First-principles data

Compound; Space group; System; Method; Result
ordered Sn0.5Ge0.125Si0.375; Pmm2, #25; biaxially strained by +1.2% in the (010) plane; r2SCAN meta-GGA; "elastic strain energy 3.067 meV atom⁻¹; mean in-plane normal stress in the tension-positive convention 1.551 GPa"
CaH12O6Br2; P321; +1% uniaxial strain along [0001]; DFT (PBEsol); "elastic strain energy -0.027 meV atom⁻¹; uniaxial tensile stress (negative in compression) 0.285 GPa"